Simulation summary

With r2SCAN ΔSCF on r2SCAN+rVV10 geometries, we obtain for a surface O atom (bonded to H and 2 Hf, and to Hf of the adsorbate; 0.2 Å above the adsorbate-free surface's top heavy atom) beside the adsorbed product of the step O-Hf(NMe2)3* + H2O → O-Hf(NMe2)2(OH)* + HNMe2 (earlier: Hf(NMe2)4 binds at O-H and loses NMe2 as HNMe2) on hydroxylated monoclinic HfO2(001) surface (7.6 bridging OH/nm²) (at a coverage of 0.95/nm²) (remark: its lab check passed, but had no case like this; the product may have lower forms) a BE(O 1s) relative to E_vac of the surface prior to adsorption (single-line experimental calibration) of 537.12 eV, a XPS chemical shift of O 1s from the substrate component of 1.82 eV, an O 1s initial-state shift vs. the substrate line of 0.91 eV and a final-state (screening) contribution to the O 1s binding energy shift from the substrate line of 0.91 eV. Calculations on an O atom (in C9H22O4V; bonded to C and V; one of 3 alike) of the adsorbed product of the step O-H* + VO(OiPr)3 → O-V(OH)(OiPr)3* on low-cristobalite SiO2 (101) facet terminated by single silanols at 4.9/nm² (at a coverage of 0.61/nm²) with r2SCAN ΔSCF on r2SCAN+rVV10 geometries (remark: its lab check passed, but had no case like this; the product may have lower forms) yield a BE(O 1s) relative to E_vac of the surface prior to adsorption (single-line experimental calibration) of 537.20 eV, a XPS chemical shift of O 1s from the substrate component of -0.77 eV, an O 1s initial-state shift vs. the substrate line of 0.66 eV and a final-state (screening) contribution to the O 1s binding energy shift from the substrate line of -1.43 eV. With r2SCAN ΔSCF on r2SCAN+rVV10 geometries, we obtain for a surface O atom (bonded to H and 3 Al; donating an H bond to Cl; 0.1 Å above the adsorbate-free surface's top heavy atom) beside reacted HCl (split into Cl (on Al) and H (on O)) on clean α-Al2O3(1-102) slab (at a coverage of 0.82/nm²) (remark: its lab check passed, but had no case like this; other products may be lower) a BE(O 1s) relative to E_vac of the surface prior to adsorption (single-line experimental calibration) of 537.77 eV, a XPS chemical shift of O 1s from the substrate component of 1.75 eV, an O 1s initial-state shift vs. the substrate line of 1.33 eV and a final-state (screening) contribution to the O 1s binding energy shift from the substrate line of 0.42 eV. Calculations on a surface O atom (bonded to 2 La, and to Zr of the adsorbate; 0.2 Å below the adsorbate-free surface's top heavy atom) beside the adsorbed product of the step O-H* + Zr(NEtMe)4 → O-Zr(NEtMe)3* + HNEtMe on La2O3(0001) (hexagonal, hydroxylated, 10.0 OH/nm²) (at a coverage of 0.83/nm²) with HSE06 ΔSCF on r2SCAN+rVV10 geometries (remark: its lab check passed, but had no case like this; one of several forms of this termination; the surface is metastable, as it has a lower form; the product may have lower forms; a little less sure, as it converged slowly) yield a BE(O 1s) relative to E_vac of the surface prior to adsorption (single-line experimental calibration) of 532.66 eV.